crystal, space group, case, functional, remark, BEEF-vdW energy relative to the mixture of competing phases [meV/atom]
FrRb₁₁O₁₁C₁₂N₁₂Se, P1, compare: mixture, BEEF-vdW against the same mixture relaxed again, relaxed again to a volume 11% larger than its try's, -12
In₈Cu₁₆PbB₇Se₃₁Cl, P1, compare: mixture, BEEF-vdW against the same mixture relaxed again, -, 75
KCu3WS4, P21, compare: mixture, BEEF-vdW against the same mixture relaxed again, -, 26